Simulation summary

monoclinic Ga6PAs2Sb3 [Cm] by r2SCAN (remark: doubtful: the gap is so narrow that the bands may be inverted) -> electron effective mass 0.04 m_e
PtAg3Zn4, (110)-cut slab, ~8 Å thick, outermost Ag replaced by Cu by r2SCAN -> N(E) within ~0.2 eV of EF 0.296 states/eV per atom
tetragonal HfSiC2 [P-4m2], Sb_Si defect, 1 out of 8 by PBEsol -> ΔE_sub 2.05 eV
monoclinic Ni5Pd3Au6Al2 [C2] by PBEsol -> mixing enthalpy with respect to I4/mmm Pd4Au3Al and I4/mmm Ni4Au3Al 20.53 meV per atom
orthorhombic BaCu2Se2(010) surface [Pnma], 8.3 Å slab by PBEsol -> EA 2.88 eV
Zr5Al4 [P63/mcm] by PBEsol -> N(E) within ~0.4 eV of EF 0.848 states/eV per atom
Ba2MgAsSb, (100)-cut slab, film thickness ~10 Å, plane indexed on the ordered lattice by PBEsol+D3(BJ) -> IP 3.10 eV
Ca5PdAg4 [P4/mmm] by r2SCAN+D3(BJ) -> N(E) within ~0.2 eV of EF 0.615 states/eV per atom